{"compound": "an O vacancy with added H near the interface of monoclinic HfO2(001) on amorphous SiO2", "system": "0.6 Å into the amorphous SiO2 from interface 1", "method": "HISS", "remark": "one site in one model; a metastable level in HSE06; the same calculation in HSE06 missed its lab check", "defect level (+1/0) measured from the valence band edge of monoclinic HfO2 [eV]": 5.84}